compound & space group & theory & result \\
\hline
ZrNiCuZn & F$\bar{4}$3m, #216 & r2SCAN meta-GGA & elastic constant (C11) 188 GPa; elastic constant (C12) 127 GPa; elastic constant (C44) 33.2 GPa \\
MnCoGa & I4mm, #107 & r2SCAN meta-GGA & elastic constant (C11) 210 GPa; elastic constant (C12) 136 GPa; elastic constant (C13) 130 GPa; elastic constant (C33) 198 GPa; elastic constant (C44) 107 GPa; elastic constant (C66) 118 GPa \\
LaPtAl$_4$Ge$_2$ & R$\bar{3}$m, #166 & r2SCAN meta-GGA & elastic constant (C11) 179 GPa; elastic constant (C12) 55.9 GPa; elastic constant (C13) 48.7 GPa; elastic constant (C33) 169 GPa; elastic constant (C44) 49.2 GPa; elastic constant (C14) 13.2 GPa \\
CoRh$_2$Ir$_8$ & C2/m, #12 & r2SCAN meta-GGA & elastic constant (C11) 631 GPa; elastic constant (C12) 233 GPa; elastic constant (C13) 160 GPa; elastic constant (C22) 547 GPa; elastic constant (C23) 235 GPa; elastic constant (C33) 628 GPa \\
Sr$_5$CaMg$_4$ & P4/mmm, #123 & r2SCAN meta-GGA & elastic constant (C11) 28.2 GPa; elastic constant (C12) 13.7 GPa; elastic constant (C13) 15.0 GPa; elastic constant (C33) 25.5 GPa; elastic constant (C44) 18.5 GPa; elastic constant (C66) 17.5 GPa \\
Ti3SiC2 & P63/mmc & r2SCAN meta-GGA & elastic constant (C11) 383 GPa; elastic constant (C12) 91.0 GPa; elastic constant (C13) 105 GPa; elastic constant (C33) 373 GPa; elastic constant (C44) 158 GPa \\
Hf$_5$Ti & P$\bar{6}$2m, #189 & r2SCAN meta-GGA & elastic constant (C11) 186 GPa; elastic constant (C12) 76.0 GPa; elastic constant (C13) 68.3 GPa; elastic constant (C33) 197 GPa; elastic constant (C44) 58.5 GPa \\
ScIrSi$_2$ & Pnma, #62 & r2SCAN meta-GGA & elastic constant (C44) 99.7 GPa; elastic constant (C55) 105 GPa; elastic constant (C66) 73.4 GPa \\
iridium diphosphide & P2$_1$/c, #14 & r2SCAN meta-GGA & elastic constant (C11) 401 GPa; elastic constant (C12) 87.5 GPa; elastic constant (C13) 100 GPa; elastic constant (C22) 504 GPa; elastic constant (C23) 86.1 GPa; elastic constant (C33) 434 GPa \\
C$_{14}$H$_{18}$O$_{12}$S$_2$Zn & P$\bar{1}$, #2 & r2SCAN+rVV10 & elastic constant (C44) 9.5 GPa; elastic constant (C55) 10.4 GPa; elastic constant (C66) 9.1 GPa; elastic constant (C14) 0.4 GPa; elastic constant (C15) -1.5 GPa; elastic constant (C16) 4.8 GPa \\
Zr$_2$Pd$_3$Ag & P4mm, #99 & r2SCAN meta-GGA & elastic constant (C11) 200 GPa; elastic constant (C12) 143 GPa; elastic constant (C13) 108 GPa; elastic constant (C33) 253 GPa; elastic constant (C44) 58.6 GPa; elastic constant (C66) 93.8 GPa \\
A-site-ordered perovskite HoCu3Mn4O12 & - & r2SCAN+U & elastic constant (C11) 360 GPa; elastic constant (C12) 154 GPa; elastic constant (C44) 113 GPa \\